First-principles data

Si(NHSiH3)2(NH2)-NHSiH3 + HF reaction in water (Si–N bond breaking, silicon nitride cluster model), 3 additional explicit water molecules, 1 M etchant, associative mechanism by ωB97M-V/C-PCM//B3LYP-D4 (remark: this method missed its lab check) → ΔG(IM2) relative to isolated reactants (adduct, T = 25 °C) 34.8 kJ mol⁻¹, relative Gibbs energy of the third transition state (hydrogen transfer, 25 °C, separated reactants = 0) 41.4 kJ mol⁻¹, free energy of adduct intermediate IM3 with respect to the isolated reactants at 25 °C 2.0 kJ mol⁻¹